Within DFT (r2SCAN), tetragonal Sc2MgNb [P4/mmm] is found to have a states at the Fermi level of 1.08 per eV per atom.

Within r2SCAN+U, MgV3O(PO4)3 [P21] is found to have an energy above hull of 61 meV/atom and a density of 3.31 g/cm³.

CdGa2Br6 [C2/c] was studied in hybrid DFT (HSE06), where its computed band gap equals 3.69 eV.

Within DFT (r2SCAN), orthorhombic CaPdCd2 [Pnma] is found to have an interband ε2 (0.5 eV) of 91, an interband ε2 (0.75 eV) of 55, an interband ε2 (1 eV) of 32, an interband ε2 (1.25 eV) of 21, an interband ε2 (1.5 eV) of 15 and an interband ε2 (2 eV) of 11.

Within r2SCAN shifted to the HSE06 gap, tetragonal RbLiFeSe2 [I-4m2] is found to have an onset of direct absorption at 1 per μm of 2.83 eV, a computed onset above band gap of 0.17 eV, an onset of direct absorption at 10 per μm of 3.03 eV, a direct absorption at 589 nm of 0.00 per μm and an efficiency of an ideal solar cell 0.5 μm thick by direct absorption of 6.1 %.

Within DFT (r2SCAN), orthorhombic KNOF2 [Pnma] is found to have a field gradient Vzz (F) of 10.5 ×10²¹ V/m² and a field gradient's asymmetry (F) of 0.12.

tetragonal NdBi2O4Br [P4/mmm] was studied in r2SCAN shifted to the HSE06 gap, where its refractive index at 589 nm (across c) equals 2.43 and its refractive index at 589 nm (along c) equals 2.29.

orthorhombic Gd3NbO7 [C222_1] was studied in DFT (r2SCAN), where its bulk over shear modulus equals 1.80, its longitudinal sound speed equals 5.78 km/s, its transverse sound speed equals 3.26 km/s, its mean sound speed equals 3.63 km/s, its Debye temperature equals 450 K and its minimum lattice thermal conductivity equals 1.2 W/(m K).

Within r2SCAN+rVV10, triclinic C16H32CoN2O16P4 [P-1] is found to have a mean Bader basin volume (N) of 12.4 Å³, a mean Bader basin volume (H) of 4.7 Å³, a mean Bader basin volume (Co) of 9.1 Å³, a mean Bader basin volume (C) of 10.4 Å³, a mean Bader basin volume (P) of 2.9 Å³ and a mean Bader basin volume (O) of 16.8 Å³.

Within r2SCAN+rVV10, monoclinic La4Te3S4 [C2/m] is found to have an elastic constant (C46) of 12.0 GPa.

orthorhombic LiIr5Be6 [Immm] was studied in DFT (r2SCAN), where its resistivity times mean free path along worst axis equals 14.3 ×10⁻¹⁶ Ω m².

triclinic C8H8ClN3O5Ru [P-1] was studied in r2SCAN+rVV10, where its energy above hull equals 246 meV/atom, its cohesive energy equals 4.93 eV/atom and its density equals 2.13 g/cm³.

Within r2SCAN+U+rVV10, MnHfBr6 [P-31c] is found to have a field gradient Vzz (Mn) of 0.129 ×10²¹ V/m², a field gradient's asymmetry (Mn) of 0.00, a quadrupole coupling size (Mn) of 1.03 MHz, a highest NQR line (Mn) of 0.309 MHz, a field gradient Vzz (Hf) of -0.69 ×10²¹ V/m² and a field gradient's asymmetry (Hf) of 0.00.

tetragonal La2Rh2Ag [P4/mbm] was studied in DFT (r2SCAN), where its plasma frequency equals 3.28 eV, its rms Fermi velocity equals 4.01 ×10⁵ m/s, its resistivity times mean free path equals 19.6 ×10⁻¹⁶ Ω m², its lowest plasma frequency equals 3.18 eV, its highest plasma frequency equals 3.48 eV and its resistivity times mean free path along best axis equals 17.0 ×10⁻¹⁶ Ω m².

Within DFT (r2SCAN), cubic YbPt4Hg [F-43m] is found to have a unscreened plasma energy of free electrons of 4.40 eV, a sunlight absorbed by an opaque piece of 40 %, a daylight through a 10 nm film of 19 % and a mean interband ε2 from 800 to 2500 nm of 37.

Within DFT (r2SCAN), Y2Pt2Al [Immm] is found to have an interband ε2 (0.5 eV) of 55, an interband ε2 (0.75 eV) of 37, an interband ε2 (1 eV) of 30, an interband ε2 (1.25 eV) of 24, an interband ε2 (1.5 eV) of 19 and an interband ε2 (2 eV) of 13.

Cs3GaTe3 [C2/m] was studied in hybrid DFT (HSE06), where its computed least direct gap equals 2.51 eV, its computed band gap with spin-orbit coupling equals 2.31 eV and its computed least direct gap with spin-orbit coupling equals 2.40 eV.

orthorhombic BaRhGa3 [Imma] was studied in DFT (r2SCAN), where its absorption of a small sphere in water (400 to 700 nm) equals 13 μm²/μm³ and its absorption of a small sphere in water (700 to 1350 nm) equals 4.1 μm²/μm³.

Within r2SCAN shifted to the HSE06 gap, K2PdCl2F4 [I4/mmm] is found to have a refractive index at 589 nm (across c) of 1.75 and a refractive index at 589 nm (along c) of 2.18.

rhombohedral YRh2IrGa4 [R-3m] was studied in DFT (r2SCAN), where its states at the Fermi level equals 0.29 per eV per atom.

tetragonal Mn2FeAl [P4mm] was studied in DFT (r2SCAN), where its width of hyperbolic range equals 0.00 eV and its mean interband ε2 from 800 to 2500 nm equals 38.

The 155Gd Mössbauer spectrum of KGdW2O8 [C2/c] was studied in DFT (r2SCAN), where its isomer shift against a source in SmPd3 (Gd) equals 0.58 mm/s, its quadrupole coupling (Gd) equals -2.61 mm/s, its field gradient Vzz (Gd) equals -5.92 ×10²¹ V/m² and its field gradient's asymmetry (Gd) equals 0.55.

C10H22N4S2 [P21/c] was studied in r2SCAN+rVV10, where its volume equals 9.3 Å³ per atom.

monoclinic VSiP [C2/m] was studied in DFT (r2SCAN), where its resistivity times mean free path along worst axis equals 43.8 ×10⁻¹⁶ Ω m².

Within r2SCAN+rVV10, orthorhombic C7H6Cl2OS [P2_12_12_1] is found to have an electron mass (along c) of 1.8 m_e, an electron mass (along b) of 3.8 m_e and an electron mass (along a) of 6.0 m_e.

trigonal SrMgZn2In2 [P-3m1] was studied in DFT (r2SCAN), where its shear modulus equals 15.3 GPa, its Young's modulus equals 41.5 GPa, its Poisson ratio equals 0.35, its density equals 5.52 g/cm³, its hydrostatic bulk modulus equals 45.5 GPa and its universal anisotropy index equals 4.6.

Within DFT (r2SCAN), rhombohedral Np6PuO12 [R-3] is found to have a states at Fermi level with spin-orbit coupling of 0.67 per eV per atom.

Within r2SCAN+rVV10 shifted to the HSE06 gap, cubic Cs2NpBr6 [Fm-3m] is found to have an onset of direct absorption at 10 per μm of 4.39 eV, a direct absorption at 589 nm of 0.00 per μm and an efficiency of an ideal solar cell 0.5 μm thick by direct absorption of 0.5 %.

Within DFT (r2SCAN), monoclinic AgIrS2 [P2_1/m] is found to have a distance to the next valence band of 0.21 eV.

tetragonal Na4GeS4 [P-42_1c] was studied in hybrid DFT (HSE06), where its computed band gap equals 3.55 eV.

tetragonal La2ScAs2 [P4/mbm] was studied in r2SCAN+rVV10, where its energy of formation equals -1.39 eV per atom.

Within DFT (r2SCAN), orthorhombic Sc3MnGa5 [Amm2] is found to have a resistivity times mean free path along worst axis of 43.2 ×10⁻¹⁶ Ω m².